DFT results

The (100) surface of Hg3ZnTe4 (I-42m) (16.0 Å film) was studied in r2SCAN meta-GGA, where its electron affinity χ equals 4.33 eV.
Within HSE06 hybrid DFT, Tl₂PtCl₄Br₂(101) (I4/mmm, No. 139) (11.4 Å film) is found to have an electron affinity χ of 4.70 eV.
The (110) surface of Co3In2O8 (C2/m) (4.9 Å film) was studied in r2SCAN meta-GGA, where its electron affinity χ equals 5.26 eV.
Within optPBE-vdW, the (11-20) surface of KBrF6 (R-3m) (3.8 Å film) is found to have an electron affinity χ of 4.24 eV.
Rb₂BaSn₂Se₄(010) (C2/m, No. 12) (8.5 Å film) was studied in HSE12, where its electron affinity χ equals 2.15 eV.
The (11-20) surface of CsScMnBr6 (P312) (6.8 Å film) was studied in HSE06 hybrid DFT, where its electron affinity χ equals 3.17 eV.
Pb₃Sn₂S₄Se(100) (I4mm, No. 107) (6.2 Å film) was studied in optB88-vdW (remark: doubtful: the cells may differ in a second way, such as a distortion that only some of them made, so their differences needn't come from the stated change), where its electron affinity χ equals 3.92 eV.
Within r²SCAN+rVV10, a two-dimensional crystal of MnPt₂Se₆ (C2/m, No. 12) (1 layer) is found to have an electron affinity χ of 4.87 eV.
Pb₂CdSeTe₂(110) (C2/m, No. 12) (4.2 Å film) was studied in WC, where its electron affinity χ equals 3.31 eV.
Within DFT (PBEsol), the (11-20) surface of MgLu2TiO6 (R-3) (8.1 Å film) is found to have an electron affinity χ of 2.95 eV.
Within PBEsol+D3(BJ), the (001) surface of MgBi2O6 (P42/mnm) (4.9 Å film) is found to have an electron affinity χ of 6.36 eV.
Within HSE06 hybrid DFT, Cs₂TlCl₅(100) (I4mm, No. 107) (15.4 Å film) is found to have an electron affinity χ of 4.38 eV.